non-crystalline InGaZnO<sub>4</sub>, O atom (bonded to 1 In, 1 Ga and 2 Zn; to 1 In and 3 Zn without the defect; 3.68 Å from the defect) at an O vacancy holding two H (charge +2; as one H on metal and a hydroxyl; the missing O was bonded to 1 In and 2 Ga; nearest metals Ga at 1.9 Å, Ga at 2.1 Å, In at 2.3 Å, Zn at 2.9 Å and Zn at 3.1 Å); HSE06 on r²SCAN geometries (remark: such values missed their lab check; a learned potential made the glass; includes a lasting rearrangement of the glass); quadrupole coupling C_Q of ¹⁷O 1.54 MHz
non-crystalline Ga<sub>2</sub>O<sub>3</sub>, O atom (bonded to 3 Ga at 1.82 to 2.05 Å), quenched structure 4, no defects; LAK on r²SCAN geometries (remark: such values missed their lab check; a learned potential made the glass); quadrupole coupling C_Q of ¹⁷O 6.07 MHz